{"formula": "reaction Mo(N(CH3)2)3(NH2)* + H* → Mo(N(CH3)2)2(NH2)* + HN(CH3)2* on Mo/N-terminated β-Mo2N(001)", "xc": "rev-vdW-DF2", "remark": "this method puts whole depositions too far uphill", "reaction energy with each species adsorbed separately [eV]": -0.06}
{"formula": "elementary step HCOOH(ad) → HCOO(ad) + H(ad) on acac-modified Ir(211) (ligand density 1.6 nm⁻²)", "case": "1.82 nm² cell, acac: acetylacetonate", "xc": "optB88-vdW//rev-vdW-DF2", "remark": "not checked against measurements; the layer rearranges into a lower form than its reference; the layer has a lower arrangement that the search missed; the search may have missed a lower arrangement of the layer", "reaction energy with each species adsorbed separately [eV]": -1.23}
{"formula": "hydroxylated m-HfO₂(1̄11) with 2.3 terminal and 2.3 bridging OH per nm²", "case": "reaction O-H* + NbCl5 → O-NbCl4* + HCl (first ligand exchange), cell area 1.31 nm²", "xc": "r2SCAN+rVV10", "remark": "not checked against measurements; a surface atom is also pulled from its site; other bonds change too", "ΔE_rxn (separated reactants → separated products) [eV]": -1.62, "ΔE_des (gaseous product) [eV]": 0.70}
{"formula": "the reaction Ni(iPr-amd)2* → Ni(CH3CH(CH2)NC(CH3)NCH(CH3)CH3)(iPr-amd)* + H* on Ni/Si-terminated NiSi(010) (axes b < a < c)", "case": "iPr-amd: N,N'-diisopropylacetamidinate", "xc": "r2SCAN+rVV10//rev-vdW-DF2", "remark": "this method puts whole depositions too far uphill; the surface itself rearranges", "reaction energy with each species adsorbed separately [eV]": -1.76}
{"formula": "AlCl₂* → AlCl* + Cl*, Al/Cu-terminated η2-CuAl(001), axes b < c < a", "xc": "r2SCAN+rVV10//rev-vdW-DF2", "remark": "this method puts whole depositions too far uphill", "reaction energy with each species adsorbed separately [eV]": 0.17}
{"formula": "vitreous Zr₂Al₂O₇", "case": "reaction Zr-O + HBr → Zr-Br + H-O of one molecule with one Zr-O bond, at one 2.15 Å bond chosen for a low-lying TS, where the attacked Zr has 7 O neighbors and the leaving O has 2 Al and 1 Zr, at 103° and 129° to the bond", "xc": "rev-vdW-DF2 on r2SCAN+rVV10 geometries", "remark": "the same calculation in r2SCAN+rVV10 missed its lab check on reaction energies; a learned potential made the glass; other bonds change too; the search is unsure in glasses with a metal; the molecule splits at another bond first; the attacked bond doesn't fully break", "energy of reaction from the separated gas molecule and glass, negative when energetically favored [eV]": 0.70}
{"formula": "hydroxylated α-Al₂O₃(0001) slab carrying 15.3 bridging OH groups per square nanometre", "case": "reaction O-H* + O-In(OH)2* → (O)2In(OH)* + H2O (condensation; following O-H* + InMe3 → O-InMe2* + CH4 and then O-InMe2* + H2O → O-InMe(OH)* + CH4 and then O-InMe(OH)* + H2O → O-In(OH)2* + CH4; the grafted In is bonded to one O and two OH of the surface), cell area 1.37 nm²", "xc": "HSE06-D3(BJ)//r2SCAN+rVV10", "remark": "not checked against measurements", "reaction energy ΔE with the products at infinite separation [eV]": 1.32, "ΔE_rxn,sep at the best site found [eV]": 0.85, "energy of reaction to the adsorbed products, without desorption [eV]": 0.65, "ΔE_des (gaseous product) [eV]": 0.67}
{"formula": "decomposition of Zr(C₂H₅)Br₃* to ZrBr₃* + C₂H₅* on D0₂₃-structured (I4/mmm) ZrAl₃(110) with Al termination", "xc": "RPBE//rev-vdW-DF2", "remark": "this method puts whole depositions too far uphill", "reaction energy with each species adsorbed separately [eV]": 0.09}
{"formula": "surface dissociation step SiFN(CH₃)₂* + * → SiN(CH₃)₂* + F* on Co/Si-terminated CoSi₂(110)", "xc": "optB88-vdW//rev-vdW-DF2", "remark": "not checked against measurements; the surface itself rearranges", "reaction energy with each species adsorbed separately [eV]": 0.07}
{"formula": "reaction Ta((CH3)3CN)(N(CH3)2)2(NH2)* + H* → Ta((CH3)3CN)(N(CH3)2)(NH2)* + HN(CH3)2* on N-terminated ε-TaN(10-11)", "xc": "r2SCAN+rVV10//rev-vdW-DF2", "remark": "this method puts whole depositions too far uphill", "reaction energy with each species adsorbed separately [eV]": -0.02}
{"formula": "*Rh(CH₂CHCH₂) + *O → *Rh(CH₂CHCH) + *OH on Rh(100)", "xc": "optB88-vdW//rev-vdW-DF2", "remark": "this method puts whole depositions too far uphill", "reaction energy with each species adsorbed separately [eV]": -0.11}
{"formula": "Al(CH₃)₂Cl₂* + NiCl* → Al(CH₃)Cl₂* + Ni(CH₃)Cl* step on the (101̄1) surface of Ni₂Al₃ with Al termination", "xc": "rev-vdW-DF2", "remark": "this method puts whole depositions too far uphill", "reaction energy with each species adsorbed separately [eV]": -0.40}
{"formula": "hydrogenated a-SiC containing 42 atom % H (Si₄₀C₄₄H₆₀ supercell)", "case": "reaction Si-H + H2S → Si-SH + H2 of one molecule with one Si-H bond, 3-bond average, typical sites", "xc": "r2SCAN+rVV10", "remark": "this method missed its lab check on reaction energies; the glass is a bond-switching model", "reaction energy (relative to the gas-phase molecule and pristine glass, by-product in the gas phase, negative if exothermic) [eV]": 0.38}
{"formula": "loss of SiH₃ from adsorbed Si₃H₈, giving SiH₃SiH₂* and SiH₃*, on Si-terminated NbSi₂(101̄2) already carrying 3.9 N(CH₃)₂ per nm²", "case": "supercell area of 1.53 nm²", "xc": "rev-vdW-DF2", "remark": "not checked against measurements; an adsorbed state may be short-lived; it may split as it lands; the surface itself rearranges; the layer rearranges into a higher form than its reference, and a lower one may exist", "reaction energy with each species adsorbed separately [eV]": -0.97}
{"formula": "m-ZrO₂(1̄11), clean surface", "case": "ligand transfer O* + BF3 → O-BF2* + F*, which hands F to a top Zr atom (originally bonded to 6 O), 1.33 nm² supercell", "xc": "r2SCAN+rVV10", "remark": "not checked against measurements; the ligand ends on another atom", "reaction energy ΔEr from the isolated reactants to the product [eV]": -2.20, "reaction energy from the separated reactants to the product, at the best site found [eV]": -2.40}
{"formula": "OH-terminated amorphous Ta₂O₅ (4.7 OH/nm²)", "case": "reaction O-Zr(NMe2)3* + H2O → O-Zr(NMe2)2(OH)* + HNMe2 (co-reactant's ligand exchange; following O-H* + Zr(NMe2)4 → O-Zr(NMe2)3* + HNMe2; the grafted Zr is bonded to two O and one OH of the surface), 1.27 nm² supercell", "xc": "rev-vdW-DF2//r2SCAN+rVV10", "remark": "not checked against measurements; one patch of a glass that a learned potential made; other bonds change too; the reference surface relaxed to a lower form; the starting fragment isn't quite the equation's", "ΔE_rxn from the separated reactants to the separated products [eV]": -0.87, "energy of reaction from isolated reactants to adsorbed products, before any product desorbs [eV]": -1.63, "energy required to desorb the gaseous product [eV]": 0.76}
{"formula": "vitreous InGaZnO₄", "case": "reaction In-O + HCl → In-Cl + H-O of one molecule with one In-O bond, reacting bond 2.09 Å long, chosen for low transition-state and product energies, attacked atom In bonded to 5 O, leaving atom O bonded to 1 Zn and 2 In, angles 93° and 132° to the bond", "xc": "rev-vdW-DF2 on r2SCAN+rVV10 geometries", "remark": "the same calculation in r2SCAN+rVV10 missed its lab check on reaction energies; a learned potential made the glass; other bonds change too; the search is unsure in glasses with a metal; the molecule falls apart with no barrier; includes a lasting rearrangement of the glass", "energy of reaction from the separated gas molecule and glass, negative when energetically favored [eV]": -0.15}
{"formula": "amorphous sp²-bonded BN", "case": "reaction B-N + HCl → B-Cl + H-N of one molecule with one B-N bond, mean over 3 typical bonds", "xc": "r2SCAN+rVV10", "remark": "this method missed its lab check on reaction energies; the glass is a bond-switching model; many such bonds gave no path", "energy of reaction from the separated gas molecule and glass, negative when energetically favored [eV]": 0.36}
{"formula": "bond cleavage in adsorbed CH₃CHCH₃ yielding CH₃CCH₃* + H* on the Mo/Si termination of tetragonal MoSi₂(110)", "xc": "optB88-vdW//rev-vdW-DF2", "remark": "not checked against measurements", "reaction energy with each species adsorbed separately [eV]": 0.17}
{"formula": "elementary step SiBrN(CH₃)₂* → SiN(CH₃)₂* + Br* on the Si-terminated (210) surface of HfSi (cell with b < c < a)", "xc": "rev-vdW-DF2", "remark": "not checked against measurements", "reaction energy with each species adsorbed separately [eV]": -0.26}
{"formula": "CH₃NCH₂* → CH₃NCH* + H* on θ-CuAl₂(101) (Al/Cu-terminated)", "xc": "RPBE//rev-vdW-DF2", "remark": "not checked against measurements", "reaction energy with each species adsorbed separately [eV]": 0.23}
{"formula": "dissociation of adsorbed SiF₄ into adsorbed SiF₃ and adsorbed F on Si-terminated MnP-type RhSi(011) (axes b < a < c) precovered with 15.2 Si atoms/nm²", "case": "supercell area of 1.58 nm²", "xc": "RPBE//rev-vdW-DF2", "remark": "not checked against measurements", "reaction energy with each species adsorbed separately [eV]": -0.74}
{"formula": "α-cristobalite SiO₂(101) terminated by 4.9 non-geminal single silanol groups per nm²", "case": "reaction O-Zr(NMe2)3* + O3 → O-Zr(NMe2)2(NMeCH2-OOOH)* (oxidant's insertion; following O-H* + Zr(NMe2)4 → O-Zr(NMe2)3* + HNMe2; the grafted Zr is bonded to one O and one OH of the surface), 1.63 nm² supercell", "xc": "r2SCAN+rVV10", "remark": "not checked against measurements; the starting surface has a lower form", "reaction energy at the most stable site found, from separated reactants to product [eV]": -2.82}
{"formula": "GaN(0001), with three F for every four top Ga atoms", "case": "ligand transfer F* + SiHCl(CH3)2 → Cl* + SiHF(CH3)2, which hands Cl to a top Ga atom (originally bonded to 3 N and 3 F), 1.40 nm² cell", "xc": "RPBE//r2SCAN+rVV10", "remark": "not checked against measurements; other bonds change too; the polar slab has an unscreened field", "reaction energy from the deepest bound state found to the separated products [eV]": 0.50}